First-principles data

SnCuO2 [Cm] by rVV10 => mean Cu-site bond distance (CN = 2) 1.906 Å